Simulation summary

L12 CrPd3 [Pm-3m], -1% uniaxial strain along [001] | DFT-LDA | computed band-gap energy: 0.00 eV
ZrNb2C2 [R-3m, rhombohedral], lattice parameters set to TaNb2C2 values | DFT (PBEsol) | ρλ product along [001]: 27.46 10⁻¹⁶ Ω m²
Ca2PbSb2 [Immm, orthorhombic] | DFT (PBEsol) | E_f: -0.69 eV per atom
L12 NiPt3 [Pm-3m, cubic] | r2SCAN meta-GGA (remark: doubtful) | total magnetic moment per atom: 0.45 μB per atom
ScInS3 [P2_1/m, monoclinic], lattice parameters set to ScInSe3 values | DFT (PBEsol) | lowest zone-centre optic mode frequency (negative when imaginary): 35.44 1/cm | mean clamped-ion dielectric constant: 5.972 | direction-averaged n(0): 2.444
NaBaAgHfSe4 [I-4] | r2SCAN meta-GGA | density ρ: 5.410 g/cc | mean NN distance: 2.698 Å | a: 7.415 Å | unit-cell parameter c: 8.515 Å | Hf-site bond length averaged over the 4 nearest neighbours: 2.514 Å
ordered Rb0.5K0.5CaAs [P4mm, tetragonal] | r2SCAN meta-GGA (remark: without LO-TO splitting) | top zone-centre optical mode: 227 1/cm
MgAlIn2 [I-4m2, tetragonal], -1.5% isotropic strain within the (001) plane | r2SCAN meta-GGA | a: 4.302 Å | unit-cell parameter c: 9.371 Å | density ρ: 5.380 g/cc | mean NN distance: 3.042 Å | shortest Mg nearest-neighbour distance: 3.042 Å | longest center-to-vertex distance in the Mg coordination polyhedron: 3.180 Å
NiZrF6 [Fm-3m, cubic], ε_biax = +1.5% in the (001) plane, all other strains zero | r2SCAN meta-GGA | total magnetic moment per atom: 0.25 μB per atom
CuIn4AlTe8 [P-42m, tetragonal] | PET-OMat-S (machine-learned potential) | stiffness matrix element C44: 19.23 GPa | Poisson's ratio (Voigt–Reuss–Hill average): 0.256 | longitudinal wave velocity of the polycrystalline aggregate: 2.780 km s⁻¹ | aggregate shear-wave velocity VS: 1.591 km s⁻¹ | Debye temperature ΘD from the average sound velocity: 160.4 K
LaBiO2Cl2 [P4mm, tetragonal] | HSE06 hybrid DFT | cell volume per atom: 19.1 Å³/atom
MgRh3B [Pm-3m, cubic] | MACE-MPA-0 (machine-learned potential) | lowest zone-centre optic mode frequency (negative when imaginary): 110.8 1/cm
Sr2Sb2O2S3 [C2/m, monoclinic] | BEEF-vdW | lowest zone-centre optic mode frequency (negative when imaginary): -80.39 1/cm
Sr3TiAl2O9 [P-3m1, trigonal], +1% isotropic strain within the (0001) plane | MACE-MPA-0 (machine-learned potential) | total energy per atom referenced to zero strain: 2.016 meV/atom | average in-plane stress (σxx + σyy)/2 (tensile > 0): 2.766 GPa
KTl2TaO4 [Cm, monoclinic], -1% isotropic strain within the (001) plane | SevenNet-0 (machine-learned potential) | total energy per atom referenced to zero strain: 0.634 meV/atom | average in-plane stress (σxx + σyy)/2 (tensile > 0): -0.465 GPa
V2Te [P4/nmm] | rVV10 | cell volume per atom: 18.8 Å³/atom
ZrRu3B [Pm-3m, cubic] | MS1 | computed band-gap energy: 0.00 eV
CaAu2Al [P6_3/mmc, hexagonal] | DFT-LDA | cell volume per atom: 19.5 Å³/atom
Ti4GePN2 [P-6m2, hexagonal] | r2SCAN meta-GGA | bulk resistivity at room temperature: 24.5 μΩ cm
Pt2Pd [Fmmm, orthorhombic] | DFT (PBEsol) | a: 3.888 Å | unit cell dimension b: 3.901 Å | unit-cell parameter c: 11.74 Å | density ρ: 18.52 g/cc | mean NN distance: 2.754 Å | avg. distance from Pd to its 12 NNs: 2.755 Å
LiLuS2 [I41/amd] | B1WC | computed band-gap energy: 2.94 eV
Rh3NiGa2 [P-3m1] | r2SCAN meta-GGA | density of states within about 0.2 eV of the Fermi energy: 0.491 states/eV per atom | spin polarisation near the Fermi level: -61.04 % | largest local magnetic moment (spin contribution): 1.043 μB
Ti3NbMoGa3 [P4mm] | HSE06 hybrid DFT | E_f: -0.25 eV per atom
K2ZnGeCl6 [R3, rhombohedral] | DFT (PBEsol) | lowest zone-centre optic mode frequency (negative when imaginary): 35.08 1/cm